DFT results

Ag₁₆PbMg₇Ge₈Se₃₂(201) in P4̄ by r2SCAN meta-GGA -> surface energy 0.31 J/m²
V6TcRh in I4/mmm, (104) surface by r2SCAN meta-GGA -> surface energy 3.24 J/m²